According to DFT-PBEsol, In3GaS3Se3 in R3 (-1% biaxial strain in the (0001) plane) has an average volume per atom of 22.4 A^3/atom.
At the PET-OMAD-S (machine-learned potential) level, tetragonal Pt₂RhCu₅ in I4/mmm shows an average volume per atom of 12.6 A^3/atom.
According to PET-OMAD-S (machine-learned potential), tetragonal HfNbCu₂Si₄ in P4mm (remark: without LO-TO splitting) has a highest-frequency Γ mode without LO–TO splitting of 363 cm⁻¹.
At the DFT-PBEsol level, trigonal HfZr₂GeC₄ in P3m1 shows a bulk modulus of 152 GPa.
According to DFT (r2SCAN), monoclinic Zr₆Al₂GaC₃ in C2/m (biaxial ε∥ = -1%, (001) plane) has a lattice parameter along the a axis of 5.695 angstrom, a unit-cell edge length b of 9.862 angstrom, a length of lattice vector c of 7.477 angstrom, a volumetric mass density of 5.780 g/cm³, an average nearest-neighbour interatomic distance of 2.467 angstrom and a distance from zirconium to the closest atom in its first coordination shell of 2.285 angstrom.
At the hybrid DFT (HSE06) level, rhombohedral CdIn₄P₄Se in R3m (in the unit cell of CdGa₄P₄Se) shows a theoretical Eg of 1.99 eV.
At the rVV10 level, monoclinic Re₃S₃SeTe₂ in Cm shows an average volume per atom of 21.8 A^3/atom.
According to DFT-PBEsol, monoclinic InGa₃Al₂P₆ in Cm has a lowest zone-center optical phonon frequency (negative if imaginary) of 56.74 cm⁻¹, an ε∞ (isotropic average) of 9.922 and a n∞ (orientational average) of 3.150.
At the hybrid DFT (HSE06) level, Ta2MoN3 in R32 shows an average volume per atom of 10.4 A^3/atom.
At the DFT (r2SCAN) level, tetragonal Ba₂BeN₂ in I4/mmm (remark: without LO-TO splitting) shows a highest-frequency Γ mode without LO–TO splitting of 1193 cm⁻¹.
At the N12 level, monoclinic MgMn₅SSe₅ in Cm (in the unit cell of Ca₅MgSSe₅) shows a largest on-site spin moment of 4.270 Bohr magnetons.
At the DFT (LDA) level, rhombohedral NaGaIn₂I₆ in R-3 shows a harmonic mean of the directional hole effective masses of 3.797 m0.
According to sX-LDA, tetragonal AgAl₂AsTe₂ in I-4m2 has a theoretical Eg of 1.32 eV.
According to evGW0@r2SCAN, trigonal vanadium dibromide (VBr₂) in P-3m1 has a theoretical Eg of 4.25 eV.
According to hybrid DFT (HSE06), triclinic BaCu₂GeS₃Se in P1 has a theoretical direct band gap of 1.893 eV.
According to MACE-MPA-0 (machine-learned potential), monoclinic SrIrZnCd in Cm has an average volume per atom of 24.9 A^3/atom.